Compound	Space group	System	Theory	Remark	Work function [eV]
Cu3Co2Ti3	P-62m	(10-10) surface, 5.6 Å slab	HSE06	-	4.0
Hf2ZrNi	P4/mmm	(110) surface, 8.9 Å film	r2SCAN+rVV10	-	3.9
AlIn2PAs2	P-3m1	(10-10) surface, 6.7 Å slab	r2SCAN	-	4.3
SnPt2Ca2	Immm	(100) surface, 8.9 Å slab	r2SCAN	-	3.7
Pd4W	I4/m	(001) surface, 7.6 Å slab	HISS+SOC	-	4.9
SnInPd3	C2/m	(100) surface, 19.4 Å slab	r2SCAN	-	4.3
ZrTeS4	-	V_{Te}^0 in a sheet, 36-atom simulation cell	r2SCAN+D3(BJ)	-	6.5
L10 PtV	-	(110) surface, 5.7 Å slab	r2SCAN	-	4.8
SnHf8	I4/mmm	(100) surface, 9.5 Å slab	r2SCAN	-	3.6
ZnMoNb2	P4/mmm	(110) surface, 9.2 Å slab	optB86b-vdW	-	4.8
CuInGa3	P21/m	(010) surface, 7.8 Å film	LDA	-	4.3
Mg5Rh6Te	Cmmm	(010) surface, 19.7 Å film	PBEsol	-	4.2
GaMo2B	P6_3/mmc	(11-20) surface, 6.2 Å slab	PBEsol	-	4.2
Ni2AuIn4	-	(10-11) film, about 7 Å thick (on the ordered crystal's own axes), with Sn for the outermost In	r2SCAN	-	4.3
PdPt2Te6	-	thin (11-20)-oriented layer, ~10 Å slab cut parallel to {10-10} of the hexagonal parent structure, with Se occupying the outermost Te sites	v2-sregTM	-	5.4
ScAu8Ag2	C2/m	(100) surface, 21.4 Å film	HSE06	-	4.3
Ti4C	R-3m	(10-11) surface, 7.7 Å film	vdW-DF-cx	-	2.6
Zn3Ti	P6_3/mmc	(0001) surface, 4.3 Å slab	N12-SX	-	4.3
Al2AuSc3	P4/mmm	(110) surface, 7.2 Å slab	HSE06	-	4.0
ordered Hf0.8Ti0.2C	-	thin (100)-oriented layer, ~7 Å slab cut parallel to {310} of the cubic parent structure, with B occupying the outermost C sites	HSE06	-	4.0
Sn2S2SeTe	Pm	freestanding sheet, layer number N = 1	rev-vdW-DF2	doubtful	5.7
Au3Cu7	C2/m	(100) surface, 13.3 Å film	r2SCAN	-	4.7
CaZr4Zn5	P4/mmm	(110) surface, 4.7 Å film	r2SCAN	-	3.7
La4In3	R-3	(11-20) surface, 14.6 Å film	HSE06	-	2.7